r2SCAN meta-GGA gives RuWTa2 (space group Fm-3m) a centre of the filled Ru d states of -3.39 eV.
r2SCAN meta-GGA predicts that Re2Ru5B13 (space group P3m1) has a centre of the filled Ru d states of -4.27 eV.